| Formula | Case | Method | Remark | Axial ⁹¹Zr hyperfine coupling b (A∥ = a + 2b) [MHz] |
|---|---|---|---|---|
| baddeleyite (ZrO<sub>2</sub>) | oxygen self-interstitial (O<sub>i</sub>), charge -1, spin 1/2, about C1 symmetry, nucleus: Zr with 8 O at 2.08 to 2.33 Å, 2.11 Å from the atom with the most spin | r2SCAN on HSE06 geometries | this charge is never the stable one; the isotropic part lacks core polarization; in a test radical the isotropic part was over 25% off the all-electron value | 0.36 |